First-principles data

Sr+Ge co-substituted rocksalt AlN (cation-site fractions: 8.33% Sr, 8.33% Ge), stress-free, Al40Sr4Ge4N48 SQS supercell, one configuration by HSE06 on r2SCAN+rVV10 geometries (remark: this method missed its lab check) => theoretical Eg (counting any defect levels) 3.96 eV
amorphous La2Si2O7, reaction Si-O + HBr → Si-Br + H-O of one molecule with one Si-O bond, at one 1.68 Å bond picked for a low transition state, with the attacked Si bonded to 4 O, and the leaving O to 2 Si and 1 La at angles of 115° and 122° to the bond, in the product by r2SCAN+rVV10 (remark: a learned potential made the glass; other bonds change too; the molecule splits at another bond first) => Bader charge on Si at the site of attack 3.10 e, net atomic charge of the leaving O from Bader analysis -1.50 e, Bader charge on the Br atom of the molecule -0.71 e, Bader charge on the transferred H atom 0.66 e
gaseous SbH(NEtMe)2, name: bis(ethylmethylamido)hydridoantimony by ωB97X-D3(BJ) => zero-point energy 6.247 eV
gas-phase dissociation MnCp(CO)(CNMe)⁺ → MnCp(CO) + CNMe⁺, CNMe: methyl isocyanide by ωB97M-V//ωB97X-D3(BJ) (remark: not checked against measurements; a ground state's spin is unsure) => D(0 K) 6.91 eV